Calculated properties

the gas-phase dissociation In(SiCl3)Cl2 → In(SiCl3)Cl + Cl was studied in ωB97M-V//ωB97X-D3(BJ) (remark: not checked against measurements), where its bond dissociation energy D_0 equals 3.83 eV.
Within r2SCAN+rVV10, a shorted capacitor of polar (Pca21) Hf0.5Zr0.5O2 (001) on W(110) and under Mo(110) (8 cation planes thick, ordered alloy, bcc W and bcc Mo strained to fit the film, abrupt single-domain model, polarization counted from cubic fluorite, polarized toward the top interface, planes counted from the interface that the polarization points away from) (remark: not checked against measurements) is found to have a g(E_F) for cation layer 1 of 0.11 per eV per cation, a g(E_F) for cation layer 2 of 0.0064 per eV per cation, a g(E_F) for cation layer 3 of 0.00034 per eV per cation, a g(E_F) for cation layer 4 of 2.9e-05 per eV per cation, a g(E_F) for cation layer 5 of 4.7e-05 per eV per cation and a g(E_F) for cation layer 6 of 0.00057 per eV per cation.